First-principles data

La1 O6 Sb1 Zr1 (P312)
functional: PET-MAD-S 1.6 (machine-learned potential)
Hill-averaged shear modulus GH: 55.50 GPa
E_Hill: 145.9 GPa
C11: 256.9 GPa
C12: 129.0 GPa
C13: 88.26 GPa
C33: 138.0 GPa

Ag1 Cd3 Pt4 (I4/mmm)
functional: PET-OMAD-S (machine-learned potential)
Hill-averaged shear modulus GH: 49.97 GPa
E_Hill: 136.1 GPa
C11: 210.3 GPa
C12: 125.0 GPa
C13: 150.2 GPa
C33: 209.6 GPa

Mo3 Ta1 W2 (P4mm)
functional: EAM (force field)
Hill-averaged shear modulus GH: 120.9 GPa
E_Hill: 315.9 GPa
C11: 431.5 GPa
C12: 191.3 GPa
C13: 193.0 GPa
C33: 432.5 GPa

Br1 C1 Cl1 N2 Sr2 (Cm)
functional: MACE-MPA-0 (machine-learned potential)
Hill-averaged shear modulus GH: 16.52 GPa
E_Hill: 43.77 GPa
VRH Poisson's ratio: 0.325
polycrystalline P-wave velocity: 4.283 km/s
polycrystalline shear wave velocity: 2.181 km/s
elastic-constant Debye temperature TD: 257.4 K

Ba3Hf2TiP6 (C2/m)
functional: PET-MAD-S 1.6 (machine-learned potential)
Hill-averaged shear modulus GH: 50.32 GPa
E_Hill: 123.3 GPa
frequency of the highest optical mode at Γ in the computed cell: 334.2 cm-1
BaTiP2–BaHfP2 mixing energy (R-3m endmembers as reference): 3.890 meV per atom
VRH Poisson's ratio: 0.225
polycrystalline P-wave velocity: 4.951 km/s

Si1 Zn3 Zr2 (Pmm2)
functional: SevenNet-0 (machine-learned potential)
Hill-averaged shear modulus GH: 32.93 GPa
E_Hill: 89.75 GPa
VRH Poisson's ratio: 0.363
polycrystalline P-wave velocity: 4.848 km/s
polycrystalline shear wave velocity: 2.249 km/s
elastic-constant Debye temperature TD: 291.6 K

Ga1 Ni4 Ti1 (F-43m)
functional: PET-OMat-S (machine-learned potential)
Hill-averaged shear modulus GH: 76.01 GPa
E_Hill: 199.6 GPa
C11: 244.9 GPa
C12: 144.2 GPa
C44: 100.2 GPa
VRH Poisson's ratio: 0.313

Al3 As4 In2 Sb1 (Cm)
functional: MACE-MPA-0 (machine-learned potential)
Hill-averaged shear modulus GH: 26.01 GPa
E_Hill: 68.14 GPa
VRH Poisson's ratio: 0.310
Vickers hardness HV from an empirical formula: 3.927 GPa
polycrystalline P-wave velocity: 4.558 km/s
polycrystalline shear wave velocity: 2.391 km/s

CsLaSe2O8 (P-3m1)
functional: MACE-MPA-0 (machine-learned potential)
Hill-averaged shear modulus GH: 9.90 GPa
E_Hill: 26.24 GPa
C11: 47.48 GPa
C12: 26.44 GPa
C13: 14.21 GPa
C33: 31.10 GPa

Cu2 Si1 (Fm-3m)
functional: PET-OMat-S (machine-learned potential)
Hill-averaged shear modulus GH: 40.16 GPa
E_Hill: 107.9 GPa
C11: 158.2 GPa
C12: 93.22 GPa
C44: 46.25 GPa
VRH Poisson's ratio: 0.344

ordered AlSe0.75S0.25 (Cm)
functional: PET-OMAD-S+D3(BJ) (machine-learned potential)
Hill-averaged shear modulus GH: 21.15 GPa
E_Hill: 53.30 GPa
VRH Poisson's ratio: 0.260

Al1 Ir1 Ti1 Zn1 (F-43m)
functional: PET-OMat-S (machine-learned potential)
Hill-averaged shear modulus GH: 47.33 GPa
E_Hill: 129.7 GPa
C11: 183.1 GPa
C12: 157.7 GPa
C44: 104.7 GPa
VRH Poisson's ratio: 0.370

Cu1 Hf2 P3 (P-4m2)
functional: PET-OMat-S (machine-learned potential)
Hill-averaged shear modulus GH: 30.18 GPa
E_Hill: 83.67 GPa
C11: 187.5 GPa
C12: 93.77 GPa
C13: 95.18 GPa
C33: 161.6 GPa

Ba2 Pt1 Zn1 (Amm2)
functional: PET-OMAD-S (machine-learned potential)
Hill-averaged shear modulus GH: 13.17 GPa
E_Hill: 34.19 GPa
VRH Poisson's ratio: 0.298
polycrystalline P-wave velocity: 2.513 km/s
polycrystalline shear wave velocity: 1.347 km/s
elastic-constant Debye temperature TD: 143.2 K

In3 La1 Sc2 Te6 (Cm)
functional: PBEsol
Hill-averaged shear modulus GH: 16.73 GPa
E_Hill: 42.86 GPa
frequency of the highest optical mode at Γ in the computed cell: 215.9 cm-1
ScInTe2–LaInTe2 mixing energy (R3m endmembers as reference): 11.80 meV per atom
VRH Poisson's ratio: 0.281
polycrystalline P-wave velocity: 3.051 km/s

O6 Pb3 Sn1 (R-3)
functional: MACE-MPA-0+D3(BJ) (machine-learned potential)
Hill-averaged shear modulus GH: 46.43 GPa
E_Hill: 122.0 GPa
C11: 194.7 GPa
C12: 98.37 GPa
C13: 60.62 GPa
C33: 166.7 GPa

C4 Si1 Ta1 Ti2 (P3m1)
functional: MACE-MPA-0 (machine-learned potential)
Hill-averaged shear modulus GH: 59.63 GPa
E_Hill: 159.7 GPa
C11: 254.8 GPa
C12: 123.7 GPa
C13: 115.3 GPa
C33: 267.2 GPa

Br6 Ge1 Na2 Sn1 (R3)
functional: MACE-MPA-0+D3(BJ) (machine-learned potential)
Hill-averaged shear modulus GH: 7.27 GPa
E_Hill: 19.81 GPa
C11: 30.71 GPa
C12: 17.10 GPa
C13: 22.19 GPa
C33: 36.35 GPa

F3 La3 S1 Se2 (R32)
functional: PET-MAD-S 1.6+D3(BJ) (machine-learned potential)
Hill-averaged shear modulus GH: 38.67 GPa
E_Hill: 100.9 GPa
C11: 165.9 GPa
C12: 93.32 GPa
C13: 32.91 GPa
C33: 141.2 GPa

I4 In1 Na1 (I-4)
functional: MACE-MPA-0 (machine-learned potential)
Hill-averaged shear modulus GH: 2.25 GPa
E_Hill: 5.83 GPa
C11: 5.96 GPa
C12: 3.01 GPa
C13: 4.29 GPa
C33: 9.88 GPa

Cd1 F1 I2 Tl1 (P2_1/m)
functional: r²SCAN+rVV10
remark: doubtful: it relaxed to a cell whose proportions differ from the given one's by over 8%
Hill-averaged shear modulus GH: 4.89 GPa
E_Hill: 12.78 GPa
VRH Poisson's ratio: 0.306

Ag9Cu (P4/mmm)
functional: PET-OMat-S (machine-learned potential)
Hill-averaged shear modulus GH: 22.08 GPa
E_Hill: 61.23 GPa
C11: 124.4 GPa
C12: 59.38 GPa
C13: 84.82 GPa
C33: 101.7 GPa

B2 N1 P1 (P-4m2)
functional: PET-OMat-S (machine-learned potential)
Hill-averaged shear modulus GH: 195.3 GPa
E_Hill: 454.5 GPa
C11: 475.3 GPa
C12: 63.50 GPa
C13: 117.1 GPa
C33: 484.2 GPa

Au4 In1 Sn3 (Pmm2)
functional: PET-MAD-S 1.6 (machine-learned potential)
Hill-averaged shear modulus GH: 20.31 GPa
E_Hill: 56.08 GPa
VRH Poisson's ratio: 0.381
polycrystalline P-wave velocity: 3.031 km/s
polycrystalline shear wave velocity: 1.330 km/s
elastic-constant Debye temperature TD: 157.7 K

Al1 As2 Ga3 Sb2 (R3m)
functional: MACE-MPA-0 (machine-learned potential)
Hill-averaged shear modulus GH: 26.16 GPa
E_Hill: 67.27 GPa
C11: 91.91 GPa
C12: 33.74 GPa
C13: 28.41 GPa
C33: 106.9 GPa

ZrNbSe4 (I-4m2)
functional: PET-OMAD-S (machine-learned potential)
Hill-averaged shear modulus GH: 40.07 GPa
E_Hill: 96.90 GPa
C11: 233.1 GPa
C12: 21.87 GPa
C13: 2.94 GPa
C33: 67.73 GPa

Ca1 Sn2 (P-3m1)
functional: LDA
Hill-averaged shear modulus GH: 18.47 GPa
E_Hill: 48.55 GPa
C11: 83.83 GPa
C12: 39.20 GPa
C13: 29.49 GPa
C33: 48.16 GPa

As1 Cs3 Ga3 H3 Sb2 (R3)
functional: PBEsol
Hill-averaged shear modulus GH: 18.27 GPa
E_Hill: 45.35 GPa
frequency of the highest optical mode at Γ in the computed cell: 1592 cm-1
CsGaSbH–CsGaAsH mixing energy (P3m1 endmembers as reference): 0.252 meV per atom
VRH Poisson's ratio: 0.241
polycrystalline P-wave velocity: 3.297 km/s

In1 Pt2 Zn1 (Cmcm)
functional: SevenNet-0 (machine-learned potential)
Hill-averaged shear modulus GH: 11.92 GPa
E_Hill: 34.80 GPa
VRH Poisson's ratio: 0.460
polycrystalline P-wave velocity: 3.346 km/s
polycrystalline shear wave velocity: 0.912 km/s
elastic-constant Debye temperature TD: 121.6 K

Cl6 Li1 Os1 (P-1)
functional: PET-OMat-S (machine-learned potential)
Hill-averaged shear modulus GH: 7.08 GPa
E_Hill: 17.95 GPa
frequency of the highest optical mode at Γ in the computed cell: 356.3 cm-1
VRH Poisson's ratio: 0.267
polycrystalline P-wave velocity: 2.524 km/s
polycrystalline shear wave velocity: 1.423 km/s

N2 Ta3 Ti1 (P3m1)
functional: PET-OMat-S (machine-learned potential)
Hill-averaged shear modulus GH: 89.93 GPa
E_Hill: 239.6 GPa
C11: 373.7 GPa
C12: 153.1 GPa
C13: 172.4 GPa
C33: 399.5 GPa

Al1 As2 Ga1 In1 Sb1 (Cm)
functional: MACE-MPA-0 (machine-learned potential)
Hill-averaged shear modulus GH: 23.34 GPa
E_Hill: 60.75 GPa
frequency of the highest optical mode at Γ in the computed cell: 330.7 cm-1
InGa2As2Sb–InAl2As2Sb mixing energy (Cm endmembers as reference): 5.270 meV per atom
VRH Poisson's ratio: 0.301
Vickers hardness HV from an empirical formula: 3.525 GPa